DFT results

Sc2Si in P4/nmm | BEEF-vdW | electronic density of states near the Fermi level (within about 0.2 eV) 0.807 states/eV per atom
CaBiO2I in Cmcm | HSE06 hybrid DFT | E_f -1.87 eV/atom
Mg3HgTe4 in P-43m | DFT (PBEsol) | minimum optical phonon frequency ω_min at the Γ point (imaginary modes negative) 30.32 cm-1
CsKAu2F8 in Imm2, on the lattice of CsRbAu2F8 | DFT (PBEsol) (remark: without LO-TO splitting) | highest optical phonon frequency at Γ 584 cm-1
TiVW2N4 in Amm2 | DFT (PBEsol) | minimum optical phonon frequency ω_min at the Γ point (imaginary modes negative) 178.5 cm-1 | electron-phonon interaction constant lambda 0.212 | electron mean free path λ (300 K) 10.21 nm
Na2LiSbS4 in P-42m | DFT (PBEsol) | minimum optical phonon frequency ω_min at the Γ point (imaginary modes negative) 50.58 cm-1 | average high-frequency dielectric constant 2.571 | isotropically averaged refractive index n(λ → ∞) 1.603 | birefringence (ne − no) 0.072
LaRu2GeP in I4mm, -1% biaxial strain in the (001) plane | PBEsol+DMFT | largest persistent d-electron local moment in the paramagnet 0.072 μ_B | max. d-shell μ_inst 1.452 μ_B | mass enhancement m*/m 1.074
In3Al2As5 in R3m, +4.5% uniaxial strain along [0001] | DFT (PBEsol) | minimum optical phonon frequency ω_min at the Γ point (imaginary modes negative) 33.91 cm-1
Mg4CuAg2 in R-3m | rev-vdW-DF2 | calculated electronic band gap 0.00 eV
TiCrMo in Imma | DFT (PBEsol) | bulk modulus B0 209 GPa
BeCdZn2S4 in R3m | r2SCAN+D3(BJ)-ATM+SOC | calculated electronic band gap 2.26 eV
Ru2Co2PtNi in P4/mmm | PET-OMat-S (machine-learned potential) | E_f 0.20 eV/atom
In2Ga2Sb3As in P3m1, -1.5% biaxial strain in the (0001) plane | HSE06 hybrid DFT | calculated electronic band gap 0.00 eV
Ni5Al3 in Cmmm, +2% biaxial strain in the (100) plane | r2SCAN+rVV10 | mean atomic volume 11.3 Å³/atom
SbNS2F6 in C2/m | PBEsol+D3(BJ) | mean atomic volume 15.4 Å³/atom
La2O2Se in P-3m1, at 2 GPa | r2SCAN meta-GGA (remark: without LO-TO splitting) | highest optical phonon frequency at Γ 395 cm-1
Ti3Pt2Si in P4/mmm, on the lattice of Ti3Pt2Ga | r2SCAN meta-GGA (remark: without LO-TO splitting) | highest optical phonon frequency at Γ 337 cm-1
AgCuCdSnSeS3 in P1, +3% biaxial strain in the (010) plane, other dimensions held | PET-MAD-S 1.6 (machine-learned potential) (remark: without LO-TO splitting) | highest optical phonon frequency at Γ 281 cm-1
BePb3S4 in C2/m | DD-r2SCANH | calculated electronic band gap 1.69 eV
RbBaSb in P63/mmc | r2SCAN meta-GGA (remark: doubtful: the gap is so narrow that the bands may be inverted) | electron band mass 0.24 m_0
Y2Co2SiGe in Imma | PET-OMat-S (machine-learned potential) | shear sound speed (polycrystalline) 2.926 km/s | Debye temperature from elastic constants 369.9 K
Ba4RhAsBrCl in P2/m, +1% uniaxial strain along [010] | r2SCAN meta-GGA | mean atomic volume 36.1 Å³/atom
Cd2HgMnS4 in R3m | r2SCAN meta-GGA (remark: not the ground state) | net magnetization 0.62 μB per atom
NbMo2Al in Ama2 | HSE06 hybrid DFT (remark: doubtful: it includes the strain energy of another functional's geometry) | E_f -0.27 eV/atom